Computed values

phonons at Γ and the response to a field (r2SCAN+rVV10) gives Al4SiC4 (space group Pnma, orthorhombic) (temperature: 900, bands: hse06, carriers: holes, doping: 19) a low-frequency dielectric constant used as input to AMSET of 15.5 and an effective phonon energy for polar optical scattering of 83 meV.